- Rh₃Ru (P6₃/mmc, No. 194): r²SCAN+SOC density of states within about 0.2 eV of the Fermi level 1.377 states/eV per atom
- Cu₂NiTi (P2₁/m, No. 11): r2SCAN meta-GGA density of states within about 0.2 eV of the Fermi level 0.601 states/eV per atom
- ORuZr₃ (Cmcm, No. 63), (110) face, 9.4 Å thin film: HSE06 hybrid DFT density of states within about 0.2 eV of the Fermi level 0.584 states/eV per atom
- AgBaCuSb₂ (P4/nmm, No. 129): r²SCAN+D3(BJ) density of states within about 0.2 eV of the Fermi level 0.355 states/eV per atom
- Si2CGe (C2/m), (010) surface, 7.0 Å film: r2SCAN meta-GGA density of states within about 0.2 eV of the Fermi level 0.113 states/eV per atom
- SrAuAg (P-6m2), (11-20) surface, 9.4 Å film: HSE06 hybrid DFT density of states within about 0.2 eV of the Fermi level 0.240 states/eV per atom
- AuCaSr₂ (Pnma, No. 62), (010) face, 20.6 Å thin film: DFT (PBEsol) density of states within about 0.2 eV of the Fermi level 0.902 states/eV per atom
- CGe₃, film with its surfaces parallel to the (11-20) planes, approximately 7 Å thick, {110} in cubic notation, with silicon replacing the outermost germanium: r2SCAN meta-GGA density of states within about 0.2 eV of the Fermi level 0.361 states/eV per atom
- TiPtAu (I4mm), (110) surface, 11.8 Å film: rVV10 density of states within about 0.2 eV of the Fermi level 0.578 states/eV per atom
- HfNb₂Ta₂ (R-3m, No. 166), (11-20) face, 11.7 Å thin film: DFT (PBEsol) density of states within about 0.2 eV of the Fermi level 1.437 states/eV per atom
- Pt₄Rh₄W (I4/mmm, No. 139): r2SCAN meta-GGA density of states within about 0.2 eV of the Fermi level 0.922 states/eV per atom
- InLa₈Mg₂ (C2/m, No. 12), (001) face, 22.8 Å thin film: r2SCAN meta-GGA density of states within about 0.2 eV of the Fermi level 1.103 states/eV per atom
- AuCu₂Zn (Pmm2, No. 25), (110) face, 10.8 Å thin film: vdW-DF-C09 density of states within about 0.2 eV of the Fermi level 0.334 states/eV per atom
- double perovskite IrLa₂MgO₆, (010) face, 11.2 Å thin film: DFT (PBEsol) density of states within about 0.2 eV of the Fermi level 0.439 states/eV per atom, spin polarisation near the Fermi level -66.17 %, largest spin moment on one atom 0.481 μB
- MgPdSr (Pnma, No. 62), (100) face, 7.5 Å thin film: r2SCAN meta-GGA density of states within about 0.2 eV of the Fermi level 0.411 states/eV per atom
- AlLaMgPd₂ (P4/nmm, No. 129): r2SCAN meta-GGA density of states within about 0.2 eV of the Fermi level 0.593 states/eV per atom
- ordered InP₀.₂As₀.₈ (I4/mmm, No. 139), (100) face, 7.9 Å thin film: DFT (PBEsol) (remark: doubtful) density of states within about 0.2 eV of the Fermi level 0.517 states/eV per atom
- Mn₃Nb₂Ta (P4/mmm, No. 123), (110) face, 4.3 Å thin film: HSE06 hybrid DFT density of states within about 0.2 eV of the Fermi level 0.614 states/eV per atom, spin polarisation near the Fermi level -37.27 %, largest spin moment on one atom 3.664 μB
- TaRhCoZn (F-43m): optPBE-vdW density of states within about 0.2 eV of the Fermi level 0.724 states/eV per atom, mean Fermi velocity 2.648 10⁵ m/s, spin polarisation near the Fermi level 22.30 %, largest spin moment on one atom 0.521 μB
- Pd₈Rh (I4/mmm, No. 139): DFT (PBEsol) density of states within about 0.2 eV of the Fermi level 2.136 states/eV per atom, shear modulus (Hill average) 62.76 GPa, Young's modulus (Hill average) 171.5 GPa, elastic constant C11 313.5 GPa, elastic constant C12 140.4 GPa, elastic constant C13 187.6 GPa
- Pd4AuCu, (110) film, about 12 Å thick, with Li for the outermost Au: r2SCAN meta-GGA density of states within about 0.2 eV of the Fermi level 1.153 states/eV per atom
- AgBaSn (P2₁3, No. 198), (001) face, 14.5 Å thin film: DFT (PBEsol) density of states within about 0.2 eV of the Fermi level 0.608 states/eV per atom
- CGeSi (Cm, No. 8): optB88-vdW density of states within about 0.2 eV of the Fermi level 0.094 states/eV per atom
- Cr₅MnTa₆ (Immm, No. 71), (001) face, 19.4 Å thin film: DFT (PBEsol) density of states within about 0.2 eV of the Fermi level 0.951 states/eV per atom